Computed values

| compound | theory | first-electron relaxation energy [eV] | U_eff [eV] | E_binding [eV] |
|---|---|---|---|---|
| threefold-coordinated oxygen vacancy in polar HfO2 at Δμ(O) = −3.9 eV | VASP (PBEsol, Makov-Payne) | 1.01 | 0.431 | 0.000 |